Within r²SCAN, a Li-for-Cd substitution in chalcopyrite cadmium germanium diarsenide (1 in 8) is found to have a unit-cell parameter a of 5.956 Å, a c of 11.24 Å, a doped-site bond distance d<sub>avg</sub>, averaged over the 4 nearest neighbours of 2.503 Å and a ΔV<sub>atom</sub>/V<sub>atom</sub> of -1.275 %.
Within r²SCAN, MoMnFeGa in F-43m is found to have an incompressibility of 254 GPa.
Within HSE, Ba<sub>9</sub>LaAu<sub>4</sub>Bi<sub>2</sub> in P1 (close pair) (remark: doubtful: it includes the strain energy of another functional's geometry) is found to have a pair interaction energy (negative = attractive) of -0.404 eV.
The (10-11) surface plane of Hf<sub>3</sub>N<sub>2</sub> in R-3c (4.6 Å film) was studied in SevenNet-l3i5 (machine-learned potential), where its specific surface energy equals 1.41 J m-2.
Within PBEsol+D3(BJ), a slab model of the (100) surface of CuZn<sub>2</sub>Al (about 9 Å thick (on the ordered crystal's own axes)) is found to have a vacuum work function of 4.51 eV.
The (110) surface plane of ordered Cd<sub>0.5</sub>Zn<sub>0.5</sub>Te in Pmc2<sub>1</sub> (3.8 Å film) was studied in GGA-PBEsol, where its calculated lowest direct band-gap energy E<sub>dir</sub> equals 1.958 eV.
Hf<sub>4</sub>AlC<sub>2</sub>Te in P-6m2 was studied in MGGAC, where its density of states within about 0.4 eV of the Fermi energy equals 0.245 states/eV per atom.
The (110) surface plane of BaCaZn in P4/mmm (8.2 Å film) was studied in DFT-LDA, where its vacuum work function equals 1.56 eV.
The (010) surface plane of Ga<sub>4</sub>N<sub>2</sub>PAs in Cm (5.3 Å film) was studied in r²SCAN, where its specific surface energy equals 0.53 J m-2.
Within HSE, the (110) surface plane of YHf<sub>4</sub>Ru<sub>5</sub> in P4/mmm (4.6 Å film) (remark: doubtful: it includes the strain energy of another functional's geometry) is found to have a specific surface energy of 2.34 J m-2.
A S-for-As substitution (site 2 of 3) in In<sub>5</sub>PAs<sub>3</sub>Sb in C2 (1 in 9) was studied in r²SCAN, where its unit-cell parameter a equals 6.181 Å, its unit-cell parameter b equals 30.77 Å, its c equals 4.365 Å, its doped-site bond distance d<sub>avg</sub>, averaged over the 4 nearest neighbours equals 2.673 Å and its ΔV<sub>atom</sub>/V<sub>atom</sub> equals 0.572 %.
The (11-20) surface of Y2BiTe in R-3m (6.6 Å film) was studied in HSE, where its density of states within about 0.2 eV of the Fermi energy equals 0.294 states/eV per atom.
Within DFT-LDA, PbCd2SeTe2 in Cm (remark: doubtful: it includes the strain energy of another functional's geometry) is found to have a formation energy of -0.28 eV/atom.
Within vdW-DF-C09, YRh<sub>3</sub>P in I4mm is found to have a density of states within about 0.2 eV of the Fermi energy of 0.547 states/eV per atom.
Pt<sub>2</sub>Ag<sub>3</sub> in I4/mmm was studied in EAM (force field), where its mean atomic volume equals 15.7 Å3/atom.
In2Ga2SnO8 in C2/m was studied in HSE, where its calculated largest energy gap near the Fermi level equals 3.265 eV and its calculated occupied-unoccupied gap equals 3.265 eV.
Within HSE, IrPdGe<sub>2</sub> in Pmn2<sub>1</sub> is found to have a mean atomic volume of 15.6 Å3/atom.
The (11-20) surface plane of BaSbAs in P3m1 (14.4 Å film) was studied in rev-vdW-DF2, where its vacuum work function equals 3.48 eV.
orthorhombic ZnSnN2 in Pna21 was studied in HSE12s, where its calculated VBM–CBM gap equals 1.53 eV.
MgSeO<sub>4</sub> (magnesium selenate) in I-4 was studied in MACE-MPA-0 (machine-learned potential), where its mean atomic volume equals 19.6 Å3/atom.
The (001) surface plane of BaCaSn in Pnma (19.1 Å film) was studied in PBEsol+D3(BJ), where its calculated VBM–CBM gap equals 0.47 eV.
Within GGA-PBEsol, the (010) surface plane of InAl<sub>2</sub>As<sub>3</sub> in Cc (18.5 Å film) is found to have an electron affinity χ of 4.23 eV.
Within HISS, ordered Hg<sub>0.5</sub>Zn<sub>0.5</sub>Se in Cm is found to have a calculated lowest direct band-gap energy E<sub>dir</sub> of 1.210 eV and a m<sub>h</sub>* (harmonic average over directions) of 0.221 mₑ.
The (010) surface plane of Sr<sub>2</sub>Ag<sub>2</sub>ZrS<sub>5</sub> in C2/m (7.7 Å film) was studied in HISS (remark: doubtful: it includes the strain energy of another functional's geometry), where its specific surface energy equals 0.60 J m-2.